Calculated properties

Q: What does r2SCAN+rVV10 give for monoclinic Ca$_{3}$CoO$_{6}$ (space group C2/m)?
A: The heat of formation is -2.21 eV/atom.

Q: What does r²SCAN give for BaWS4 (space group I41/a)?
A: The effective mass of electrons is 1.07 m0.

Q: What does WC give for orthorhombic Li$_{2}$ZrO$_{3}$ (space group Cmmm)?
A: The V/N is 10.8 Å³/atom.

Q: What does r2SCAN+SOC give for HfTi3Mo2Pt2 (space group I4mm) (+1.2% biaxial strain in the (110) plane)?
A: The density of states N(E) averaged over approximately E$_{F}$ ± 0.2 eV is 0.627 states/eV per atom.

Task: estimate the GGA-PBEsol result for La6InAgZn4 (space group I4/mmm).
Answer: V/N 26.1 Å³/atom

Q: What does GGA-PBEsol give for rhombohedral Cd$_{3}$SnS$_{3}$Te (space group R3m)?
A: The heat of formation is -0.46 eV/atom.

Task: estimate the r²SCAN result for monoclinic CdMgZnSSe$_{2}$ (space group Cc) (-1.5% [010] uniaxial strain).
Answer: lowest zone-centre optic mode frequency (negative when imaginary) 46.85 1/cm, average ε$_{∞}$ 5.303 and directionally averaged long-wavelength refractive index 2.303

Task: estimate the PET-OMat-S (machine-learned potential) result for tetragonal WNi$_{3}$Ga$_{2}$ (space group P4/mmm).
Answer: heat of formation -0.21 eV/atom

Task: estimate the optB88-vdW result for tetragonal Ba$_{4}$H$_{4}$At$_{3}$Cl (space group I4mm) (remark: doubtful: the pseudopotential, basis or grid may have caused an error).
Answer: computed E$_{g}$^dir 3.088 eV

Task: estimate the r2SCAN+rVV10 result for trigonal BaTiAs$_{2}$O$_{8}$ (space group P$\bar{3}$m1).
Answer: computed E$_{g}$^dir 2.993 eV

Task: estimate the HSE result for cubic NbCo$_{2}$Pt (space group Fm$\bar{3}$m).
Answer: density of states N(E) averaged over approximately E$_{F}$ ± 0.2 eV 0.387 states/eV per atom, spin polarization P close to the Fermi level 22.80 % and largest single-site spin moment (m$_{max}$) 2.048 Bohr magnetons

Q: What does HSE give for Cs2SeI4 (space group I4/mmm) (on the lattice of Cs2TeI4)?
A: The ⟨d$_{NN}$⟩ is 3.155 Å and the avg. NN distance at the Se site (4 neighbors) is 2.811 Å.

Q: What does r²SCAN give for Ti2FeIr2CuGa2 (space group P-4m2) (remark: without LO-TO splitting)?
A: The ω$_{max}$(Γ) is 321 1/cm.

Q: What does DFT-LDA give for rhombohedral InGa$_{2}$BP$_{4}$ (space group R3m) (ε$_{biax}$ = +1% in the (0001) plane, all other strains zero)?
A: The strain energy E$_{s}$ is 2.437 meV atom⁻¹ and the average in-plane stress (tensile positive) is 2.025 GPa.

Q: What does HSE give for monoclinic Sc$_{3}$Co$_{6}$In$_{2}$Ga (space group C2/m)?
A: The V/N is 14.0 Å³/atom.

Task: estimate the r²SCAN result for Heusler MgNi$_{2}$In (space group Fm$\bar{3}$m).
Answer: electron mean free path at 300 K 15.52 nm